{"formula": "Pca2_1 Hf0.5Zr0.5O2 (011) slab in vacuum (8 cation layers)", "case": "polar axis c, Hf and Zr in alternate planes, at +1.5% biaxial strain, bare, faces named by its polarization as cut", "xc": "r2SCAN+rVV10", "remark": "not checked against measurements", "in-plane normal stress of the equally strained bulk along the 5.33 Å lattice vector (positive in tension) [GPa]": 5.83, "bulk stress σyy at the same strain (y in-plane and perpendicular to the 5.33 Å cell edge, tension positive) [GPa]": 4.96, "absolute in-plane shear stress of the equally strained bulk along the 5.33 Å lattice vector [GPa]": 0.04}